Computed values

Ti2Co2SnTe [P-4m2], (201) surface, no spin by r²SCAN+rVV10 (remark: may be polar) => E_surf 2.18 J/m2
MnVSiO4 [Imma], temperature: 300, mass of: Mn, mass: 24.3 by Boltzmann equation in r²SCAN+U, with Mn's mass set to 24.3 => average phonon linewidth-to-frequency ratio at 300 K from the r2SCAN+U Boltzmann transport equation with the mass of one element modified 1.00 %, fraction of κL due to wave-like tunneling at 300 K from the r2SCAN+U Boltzmann transport equation with one element's atomic mass altered 3.00 %, four-phonon scattering fraction for heat-carrying phonons at 300 K (BTE, r2SCAN+U, one element's mass changed) 5.0 %, phonon MFP at 50% κL accumulation at 300 K from the r2SCAN+U BTE with the atomic mass of one element modified 42.5 nm
BeFeF₄ [#63] by r²SCAN+rVV10 => enthalpy of formation -2.93 eV per atom
InSi₂P (010) surface [#31] by r²SCAN => ionization potential (IP) 4.75 eV
T1-pentamolybdenum trisilicide (411) surface by r²SCAN => E_surf 2.58 J/m2
Pb₃Bi₃InTe₈ [#166] by HSE06 => calculated electronic band gap 0.00 eV
FeZn₃ [#166] by r²SCAN => enthalpy of formation 0.00 eV per atom
TaPdPt₂ [#139] by r²SCAN => ρ_calc 18.25 g/cm³, decomposition energy ΔEd (compound minus competing phases) 5 meV/atom, E_coh 6.58 eV per atom, electronic density of states at the Fermi level N(EF) 0.34 per eV per atom
Sr3In4Ga2As6 [P2/m] by r²SCAN => mean atomic volume 27.0 A^3/atom
TiNi₄H [#65] by a learned potential, quasi-harmonic to first order, on a structure that the potential relaxed and DFT didn't => orientationally averaged coefficient of linear thermal expansion α at 300 K from a machine-learned interatomic potential 12.1 ppm/°C, mean αL (ML potential, 300–1000 K) 13.9 ppm/°C, MLIP-predicted mode-averaged Gruneisen parameter at T = 300 K 1.95, αV KT (300 K, ML potential) 6.84 MPa/K, MLIP-predicted coefficient of thermal expansion αa at 300 K 10.0 ppm/°C, linear thermal expansion coefficient along the b axis at 300 K from a machine-learned potential 16.2 ppm/°C
Mg₆NbO₈ [#65] by G₀W₀@r²SCAN => calculated target G0W0 bandgap for the scissors-shifted spectrum 2.62 eV, calculated electronic energy gap Eg in the G0W0 approximation 2.62 eV
molybdenite (molybdenum disulfide) [#194], temperature: 300 by HSE06+D3 => largest principal value of the lattice thermal conductivity tensor at 300 K (HSE06, phonon BTE) 112.40 W m-1 K-1, isotropic average of κl at 300 K in the absence of isotopic disorder (HSE06 Boltzmann transport calculation) 95.12 W m-1 K-1, relative contribution of four-phonon processes to the scattering of heat-carrying modes at 300 K, from the Boltzmann transport equation with HSE06 2.2 %, κ-weighted median phonon MFP (HSE06, BTE, 300 K) 161.0 nm, κL along a at 300 K (HSE06, BTE) 112.40 W m-1 K-1, HSE06 phonon thermal conductivity in the b direction at 300 K from Boltzmann transport theory 112.40 W m-1 K-1 [measured: thermal conductivity = 50 W/(m K) (in the basal plane, bulk)]